DFT results

formula  system  functional  remark  distance from the removed atom's site to the nearest zirconium after ionic relaxation [angstrom]  distance from the removed atom's site to the nearest oxygen after ionic relaxation [angstrom]  distance from the removed atom's site to the nearest hafnium after ionic relaxation [angstrom]
short-circuited Ir/o-Hf0.5Zr0.5O2/Ir heterostructure (polar Pca2_1 phase, all layers (111)-oriented)  6 cation planes thick, ordered alloy, fcc Ir strained to fit the film, abrupt single-domain model, polarization counted from cubic fluorite, polarized from bottom to top, with one O vacancy just under cation plane 2 from the bottom (by its place in the cubic fluorite), on a site that is threefold in the bulk, one per 45 Å², neutral cell  r2SCAN+rVV10  not checked against measurements; the defect may be spread over several sites  2.35  1.66  2.20